CoPt3Ni2 [C2/m] was studied in DFT-PBEsol, where its DOS within ~0.2 eV of EF equals 1.297 states/eV per atom, its spin polarization around the Fermi energy equals -60.58 %, its VRH shear modulus G equals 107.4 GPa, its Young's modulus E in the Hill approximation equals 282.1 GPa, its highest spin moment of any atom equals 1.873 μB and its Voigt-Reuss-Hill Poisson ratio ν_VRH equals 0.314.

Within r2SCAN+D3(BJ), a two-dimensional structure of 1T-TiSSe [P3m1] (3 layers) is found to have a cleavage energy of 0.43 J/m^2.

A neutral V_Pb center in Pb₂FeNbO₆ (lead iron niobium oxide) [Amm2] (30-atom cell) was studied in DFT-PBEsol (remark: not the ground state), where its average outward movement of the atoms coordinating the defect site equals 0.092 Å and its greatest distance moved by any host atom equals 0.275 Å.

Within hybrid DFT (HSE06), a Sn_Sb center in Pd₂SbTe₃ [P-3] (1 in 6) is found to have a DOS within ~0.4 eV of EF of 0.371 states/eV per atom.

Within DFT-PBEsol, the (11-20) surface plane of MoNi₂Si₃ (molybdenum nickel silicide) [R3m] (5.6 Å film) is found to have a surface energy of 2.07 J/m^2.

The (1 1 0) surface plane of AgIn₄ intermetallic [I4/m] (19.5 Å film) was studied in DFT-PBEsol, where its average nearest-neighbor distance equals 2.904 Å, its slab thickness between the outermost nuclei equals 18.27 Å and its smallest interatomic separation equals 2.852 Å.

An Al_B center (3-fold site) in YNiB₄ (yttrium nickel boride) [I4/mmm] (1 in 16) was studied in DFT-PBEsol, where its DOS within ~0.4 eV of EF equals 0.266 states/eV per atom.

Within MS1, a Br_F center in a sheet of CuF₃ (copper fluoride) (1 in 24) (remark: doubtful) is found to have an electron affinity of 8.20 eV.

Within PET-OMat-S (machine-learned potential), a neutral Ru_Ni center in RuIr₆Ni intermetallic [P4/mmm] (32-atom cell, from the pure elements) is found to have a ΔEf of -0.34 eV.

Within HISS, the (1 1 0) surface plane of Co₄AgAl₅ intermetallic [P4/mmm] (6.0 Å film) is found to have a DOS within ~0.2 eV of EF of 0.345 states/eV per atom.

A neutral C_N center in MnHgC₄N₄S₄ [P1] (28-atom cell, from the pure elements) was studied in PET-OMat-S+D3(BJ) (machine-learned potential), where its ΔEf equals 2.87 eV.

Within hybrid DFT (HSE06), Ga substituting for Cd in MgCdZn2O4 [I-4] (1 in 5) is found to have a computed widest gap in the density of states around EF of 2.326 eV and a computed E_LUMO − E_HOMO of 0.000 eV.

Within DFT (r2SCAN), a neutral Asᵢ center in Al₆P₄AsSb [Pm] (48-atom cell, from the pure elements) is found to have a ΔEf of 3.30 eV.

A Cd_Zn center in Pd₈Zn₂P (palladium zinc phosphide) [P4/mmm] (1 in 8) was studied in DFT (r2SCAN), where its DOS within ~0.4 eV of EF equals 0.621 states/eV per atom.

Within mBEEF, SrCaMg4O6 [C2/m] is found to have a hole effective mass mh* harmonically averaged over directions of 0.976 m0.

TaWReS₆ (tantalum tungsten rhenium sulfide) [Cm] was studied in rVV10 (remark: without LO-TO splitting), where its maximum zone-center phonon frequency (no LO-TO splitting) equals 404 cm-1.

The (10-10) surface plane of La₂Ir intermetallic [P-3m1] (7.3 Å film) was studied in vdW-DF, where its surface energy equals 1.03 J/m^2.

Within PBEsol+DMFT, the (111) surface of Mn8N [Fm-3m] (16.5 Å film) is found to have a max. long-lived d moment (PM state) of 2.912 μB and a largest unscreened (instantaneous) d-shell local moment of 3.288 μB.

Within DFT-PBEsol, a neutral Rh-on-In antisite in Ti3IrRhIn3 [P-6] (24-atom cell, from the pure elements) is found to have a ΔEf of -0.26 eV.

TiCu2Al [P2/m] was studied in SCAN+rVV10, where its DOS within ~0.4 eV of EF equals 0.784 states/eV per atom.

Within DFT-PBEsol, the (1 1 0) surface plane of HfRhNiSn intermetallic [F-43m] (4.5 Å film) is found to have a vacuum work function of 4.16 eV.

The (110) surface of Ir4CoAl5 [P4/mmm] (8.4 Å film) was studied in hybrid DFT (HSE06) (remark: doubtful: it includes the strain energy of another functional's geometry), where its surface energy equals 2.32 J/m^2.

Bi substituting for Al in gamma′-Pt3Al (1 in 8) was studied in WC, where its DOS within ~0.4 eV of EF equals 0.557 states/eV per atom.

KTaO3 [Amm2] was studied in optB88-vdW (remark: doubtful), where its hole effective mass mh* harmonically averaged over directions equals 1.445 m0.

Fe₅AlSi₄ (iron aluminum silicide) [P4/mmm] was studied in MACE-MPA-0 (machine-learned potential), where its VRH shear modulus G equals 147.3 GPa, its Young's modulus E in the Hill approximation equals 378.4 GPa, its elastic constant C11 equals 485.7 GPa, its elastic constant C12 equals 195.8 GPa, its elastic constant C13 equals 204.5 GPa and its elastic constant C33 equals 454.7 GPa.

Within r2SCAN+rVV10, Fe₇Ir intermetallic [I4/mmm] is found to have a magnetic moment of 2.51 Bohr magnetons per atom.

The (11-20) surface plane of MgHgS₂ (magnesium mercury sulfide) [R-3m] (7.9 Å film) was studied in hybrid DFT (HSE06), where its ionization energy equals 6.72 eV.

Within PET-MAD-S 1.6 (machine-learned potential), Zr₆PdSe₂ (zirconium palladium selenide) [P-62m] is found to have a compression modulus of 128 GPa.

Within DFT (r2SCAN), an Ag_Fe center in Fe₂P₂O₇ [C2/m] (1 in 6) is found to have a cell length a of 6.580 Å, a b-axis length of 8.447 Å, a lattice parameter c of 4.492 Å, a ⟨d⟩ from the doped site to its 6 NNs of 2.484 Å and a volume change per atom of 1.497 %.

CsCaAt₃ [Cmcm] was studied in hybrid DFT (HSE06), where its computed widest gap in the density of states around EF equals 3.602 eV and its computed E_LUMO − E_HOMO equals 3.602 eV.

The (1 0 0) surface plane of TiNi₅Cu₂ intermetallic [I4/mmm] (9.0 Å film) was studied in DFT (LDA), where its vacuum work function equals 4.55 eV.

La3BiIn4O12 [Pm] was studied in hybrid DFT (HSE06), where its formation energy per atom equals -2.33 eV per atom.